Simulation summary

* rutile tin dioxide (P4₂/mnm), Ga–F defect pair (GaSn–FO), charge +1, spin 1/2, about Cs symmetry, nucleus: Sn with 6 O at 2.05 to 2.10 Å, 4.71 Å from the atom with the most spin, mean of 2 alike: HSE local spin population from Voronoi analysis 0.000 electrons, d-orbital spin population in the atom's PAW sphere 0.001 electrons
* silicon, Pt–Bi defect pair (PtSi–BiSi), charge 0, spin 1/2, about Cs symmetry, nucleus: Si with 3 Si at 2.32 to 2.35 Å and 1 Pt at 2.33 Å, 2.33 Å from the atom with the most spin: DD-PBE0 on HSE06 geometries (remark: the ground state is unsure) local spin population from Voronoi analysis 0.061 electrons
* polar orthorhombic hafnium oxide (Pca2₁), Lu incorporated on the Hf sublattice (LuHf), charge +1, spin 1, about C1 symmetry, nucleus: Hf with 7 O at 2.02 to 2.18 Å, 3.13 Å from the atom with the most spin: DD-PBE0 on HSE06 geometries (remark: a lower, rearranged state exists; the electron may be partly the host's own) local spin population from Voronoi analysis -0.023 electrons
* α-alumina, Zn–F defect pair (ZnAl–FO), charge -1, spin 1/2, about C1 symmetry, nucleus: F with 2 Al at 1.75 to 2.10 Å and 1 Zn at 2.06 Å, part of the defect, 2.06 Å from the atom with the most spin: PBEsol on HSE06 geometries (remark: this charge is never the stable one) local spin population from Voronoi analysis 0.138 electrons
* 4H-SiC (P63mc), Pd on Si's site, 4H polytype, charge +1, spin 1/2, on the hexagonal site of Si, about C3v symmetry, nucleus: Si with 4 C at 1.86 to 1.88 Å, 1.86 Å from the atom with the most spin, mean of 3 alike: PBEsol on HSE06 geometries local spin population from Voronoi analysis 0.011 electrons
* hexagonal La2O3 (P-3m1), Zr on La's site next to interstitial H, charge +1, spin 1/2, about C1 symmetry, nucleus: La with 7 O at 2.34 to 2.84 Å, 4.78 Å from the atom with the most spin: HSE (remark: this charge is never the stable one) local spin population from Voronoi analysis 0.005 electrons, local s-channel spin population (PAW-sphere projection) 0.001 electrons, d-orbital spin population in the atom's PAW sphere 0.002 electrons, f-projected spin magnetization within the atom's PAW sphere 0.001 electrons
* zincblende SiGe, Ga–Ga defect pair (GaSi–GaSi), an ordered alloy, charge -1, spin 1/2, about C2v symmetry, nucleus: Si with 4 Ge at 2.40 Å, 6.05 Å from the atom with the most spin, mean of 2 alike: HSE (remark: the cell is far too small for this state) local spin population from Voronoi analysis 0.025 electrons, local s-channel spin population (PAW-sphere projection) 0.001 electrons, spin-up minus spin-down p occupation in the atom's PAW sphere 0.010 electrons, d-orbital spin population in the atom's PAW sphere 0.001 electrons
* diamond (carbon), vacancy–Si defect pair (VC–SiC), charge -1, spin 1/2, about C2h symmetry, nucleus: Si with 6 C at 1.95 to 1.98 Å, part of the defect, 1.98 Å from the atom with the most spin: PBEsol on HSE06 geometries local spin population from Voronoi analysis 0.036 electrons
* monoclinic zirconia (P2₁/c), Ti–C defect pair (TiZr–CO), charge +1, spin 1/2, on the O site with 3 Zr at a mean 2.09 Å, about C1 symmetry, nucleus: C with 1 O at 1.37 Å, 1 Ti at 1.97 Å and 2 Zr at 2.39 to 2.69 Å, part of the defect and with the most spin: r2SCAN on HSE06 geometries (remark: this charge is never the stable one) local spin population from Voronoi analysis 0.585 electrons
* HZO (Pc), Y–Y defect pair (YZr–YZr), polar orthorhombic phase, Hf and Zr in alternate (001) planes, charge -1, spin 1/2, about C1 symmetry, nucleus: Hf with 7 O at 2.05 to 2.21 Å, 2.17 Å from the atom with the most spin: PBEsol on HSE06 geometries (remark: this charge is never the stable one) local spin population from Voronoi analysis -0.010 electrons
* aluminum nitride, O–Hf defect pair (ON–HfAl), charge +1, spin 1/2, about C1 symmetry, nucleus: Hf with 3 N at 1.99 to 2.10 Å and 1 O at 2.13 Å, part of the defect and with the most spin: r2SCAN on HSE06 geometries local spin population from Voronoi analysis 0.339 electrons
* beta-silicon nitride, Hf–Al defect pair (HfSi–AlSi), charge 0, spin 1/2, about Cs symmetry, nucleus: Hf with 5 N at 1.97 to 2.78 Å, part of the defect, 2.02 Å from the atom with the most spin: DD-PBE0 on HSE06 geometries local spin population from Voronoi analysis -0.007 electrons